Calculated properties

Calculations on Zr₆AlO (R-3) with DFT-r2SCAN yield a mass per unit volume of 6.18 g/cm³, a signed distance to the hull of all other phases (positive above) of 89 meV per atom, a cohesive energy Ec of 5.90 eV/atom and a Fermi-level density of states of 0.87 per eV per atom. Calculations on Li₂HfAs₂ (P-3m1) with r²SCAN+rVV10 yield a mass per unit volume of 6.26 g/cm³, a signed distance to the hull of all other phases (positive above) of -38 meV per atom, a cohesive energy Ec of 4.19 eV/atom and a Fermi-level density of states of 0.05 per eV per atom. Calculations on K₂FeAlO₄ (I-4) with r²SCAN+U yield a mass per unit volume of 3.09 g/cm³ and a signed distance to the hull of all other phases (positive above) of 36 meV per atom. Calculations on NaLiMnBi₃ (P4/nmm) with r²SCAN+rVV10 yield a mass per unit volume of 7.46 g/cm³, a signed distance to the hull of all other phases (positive above) of 72 meV per atom, a cohesive energy Ec of 2.54 eV/atom and a Fermi-level density of states of 0.54 per eV per atom. Calculations on rock-salt YO with DFT-r2SCAN yield a mass per unit volume of 6.32 g/cm³, a cohesive energy Ec of 6.47 eV/atom and a Fermi-level density of states of 0.391 per eV per atom. With r²SCAN+rVV10, we obtain for ordered Mg₀.₇₅Cd₀.₂₅Po (Pmn2₁) a mass per unit volume of 5.77 g/cm³, a signed distance to the hull of all other phases (positive above) of 5 meV per atom and a cohesive energy Ec of 2.69 eV/atom. Calculations on Cs₂Sc(HPO₃)₂Cl (P-3m1) with DFT-r2SCAN yield a mass per unit volume of 3.25 g/cm³, a signed distance to the hull of all other phases (positive above) of 10 meV per atom and a cohesive energy Ec of 4.83 eV/atom. With DFT-r2SCAN, we obtain for TiV₄C₅ (R-3m) a mass per unit volume of 5.67 g/cm³, a signed distance to the hull of all other phases (positive above) of 53 meV per atom, a cohesive energy Ec of 6.77 eV/atom and a Fermi-level density of states of 0.36 per eV per atom. With DFT-PBEsol, we obtain for NaCd₁₂In (Fm-3c) a mass per unit volume of 7.60 g/cm³ and a Fermi-level density of states of 0.31 per eV per atom. Calculations on CdHf3N4 (Pm-3m) with DFT-r2SCAN yield a mass per unit volume of 12.22 g/cm³, a signed distance to the hull of all other phases (positive above) of 298 meV per atom, a cohesive energy Ec of 6.26 eV/atom and a Fermi-level density of states of 0.16 per eV per atom. Calculations on Ru₂GaP (P2₁) with DFT-r2SCAN yield a mass per unit volume of 9.18 g/cm³, a cohesive energy Ec of 5.16 eV/atom and a Fermi-level density of states of 0.083 per eV per atom. Calculations on Ta₂O₃F₃ (C2/c) with DFT-r2SCAN yield a mass per unit volume of 6.24 g/cm³, a signed distance to the hull of all other phases (positive above) of 27 meV per atom, a cohesive energy Ec of 6.61 eV/atom and a Fermi-level density of states of 0.33 per eV per atom. Calculations on Co₂Ti₁₀N₅TeI₂ (P-4m2) with DFT-r2SCAN yield a mass per unit volume of 4.94 g/cm³, a signed distance to the hull of all other phases (positive above) of 98 meV per atom, a cohesive energy Ec of 5.48 eV/atom and a Fermi-level density of states of 0.46 per eV per atom. Calculations on Pd₇Au₂O₁₀ (P-1) with DFT-r2SCAN yield a mass per unit volume of 8.66 g/cm³, a signed distance to the hull of all other phases (positive above) of 37 meV per atom, a cohesive energy Ec of 3.79 eV/atom and a Fermi-level density of states of 0.14 per eV per atom. Calculations on Sr₅Ta₄O₁₅ (P-3m1) with r²SCAN+rVV10 yield a mass per unit volume of 7.35 g/cm³, a signed distance to the hull of all other phases (positive above) of 14 meV per atom and a cohesive energy Ec of 6.95 eV/atom. With DFT-r2SCAN, we obtain for KTaSb₂O₆ (Pmm2) a mass per unit volume of 5.63 g/cm³, a signed distance to the hull of all other phases (positive above) of 44 meV per atom and a cohesive energy Ec of 5.22 eV/atom.